DFT results

DFT (r2SCAN) predicts that a Zn atom (bonded to 4 O at 1.91 to 2.03 Å) in Ga-Zn-O in the amorphous phase (Ga:Zn at. ratio 1:2) (non-defective cell, melt-quench realization 7) (remark: such values missed their lab check; a learned potential made the glass; the sign means little, as η is near 1) has a ⁶⁷Zn quadrupole coupling C_Q (eQV_zz/h) of 20.8 MHz and an EFG asymmetry parameter η of 0.91.
LAK on r²SCAN geometries predicts that a Zn atom (bonded to 4 O; 2.39 Å from the defect) at interstitial H (charge +1; as a hydroxyl; nearest metals Zn at 2.4 Å, Zn at 2.4 Å, In at 2.5 Å, In at 2.6 Å and Ga at 2.7 Å) in amorphous indium gallium zinc oxide with an atomic ratio of In:Ga:Zn = 2:1:2 (remark: such values missed their lab check; a learned potential made the glass) has a ⁶⁷Zn quadrupole coupling C_Q (eQV_zz/h) of -17.0 MHz.